Calculated properties

- CoPd5Pb2Bi2Se4 (space group P1): DFT-r2SCAN bulk modulus 55 GPa
- Rh4Zn3Si (space group R-3m): DFT-r2SCAN magnetic moment 0.00 μB/atom
- Nb9O21(AsO4) (space group I-4): r2SCAN+rVV10 volume 13.4 Å³/atom
- Sc3FeC4 (space group Immm): DFT-r2SCAN calculated band gap 0.00 eV [measured: band gap 0 eV (a metal, no gap)]
- CuHf2O5 (space group P-1): DFT-r2SCAN formation energy -2.96 eV/atom
- (001)-oriented NbV2Mn6 surface (space group I4/mmm): DFT-r2SCAN surface energy 2.16 J/m2
- LaAgMgSe3 (space group C2/m): r2SCAN+rVV10 calculated band gap 1.19 eV
- Li4CoFeS4 (space group P3m1): DFT-r2SCAN (remark: the magnetic order is undecided) magnetic moment 0.00 μB/atom
- Co4CuC4 (space group R3m): DFT-r2SCAN formation energy 0.08 eV/atom
- (310)-oriented Bi2SiO5 surface (space group Cmc21): DFT-r2SCAN ionization potential 6.10 eV
- TiZnSn6 (space group Aea2): DFT-r2SCAN (remark: the magnetic order is undecided) magnetic moment 0.00 μB/atom
- Mn2Ni3Si3 (space group Pm): DFT-r2SCAN formation energy -0.41 eV/atom
- Ir(NO2)3 (space group R3): DFT-HSE06 calculated band gap 4.29 eV
- Sc2S3 (space group Fddd): DFT-r2SCAN density 2.89 g/cm³, energy above competing phases -126 meV/atom, cohesive energy 5.57 eV/atom [measured: density 2.91 g/cm³ (orthorhombic, 298 K), cohesive energy 5.71 eV per atom (heats of formation)]
- InW2N5 (space group Cccm): DFT-r2SCAN magnetic moment 0.00 μB/atom
- SnGeO (space group Cmcm): r2SCAN+rVV10 formation energy -0.72 eV/atom
- (100)-oriented RbNa2P surface (space group Fm-3m): DFT-r2SCAN (remark: may be polar) surface energy 0.65 J/m2
- CoTiN (space group P4/nmm): DFT-r2SCAN volume 10.2 Å³/atom
- RbAlSiTe4 (space group I222): DFT-r2SCAN volume 39.1 Å³/atom
- Fr4Sr3CaBi4 (space group P4/nmm), (103) surface: r2SCAN+rVV10 surface energy 0.40 J/m2
- V3ZnN (space group Pm-3m), spin-unpolarized: DFT-r2SCAN formation energy -0.57 eV/atom
- P2O5 (space group Pmn21): r2SCAN+rVV10 formation energy -2.14 eV/atom [measured: P2O5 (phase not stated): formation enthalpy -1506 kJ/mol (298 K, crystalline)]
- CoNi (space group P-3m1), u: 4.0, double counting: fixed, bands: pbesol, kelvin: 600: PBEsol+DMFT at 600 K with U = 4 eV and a fixed double counting magnetic ions' share of the states at the poorer edge of the gap by DMFT, taken as 0 if there is no gap or a wide band sets it 0.00 %
- Be2InSi2N5 (space group Pna21): DFT-r2SCAN volume 9.5 Å³/atom
- CoNi3B2 (space group Fmm2): DFT-r2SCAN calculated band gap 0.00 eV
- BaNi6Cr6GeO18 (space group R-3), (11-20) surface: DFT-r2SCAN (remark: may be polar) surface energy 1.74 J/m2
- NbNi3Se5 (space group P3m1): r2SCAN+rVV10 formation energy -0.51 eV/atom
- (010)-oriented LiSi2N3 surface (space group Cc): DFT-r2SCAN surface energy 1.99 J/m2
- V2MoS6 (space group P3m1): r2SCAN+rVV10 (remark: the magnetic order is undecided) magnetic moment 0.22 μB/atom
- NbFeC2 (space group R-3m): DFT-r2SCAN density 7.49 g/cm³, energy above competing phases 412 meV/atom, cohesive energy 6.49 eV/atom, states at Fermi level 0.25 per eV per atom
- Cu4MgO3 (space group P-1): DFT-r2SCAN density 5.75 g/cm³, cohesive energy 4.16 eV/atom
- CsMgBe3F9 (space group P-6c2): DFT-r2SCAN magnetic moment 0.00 μB/atom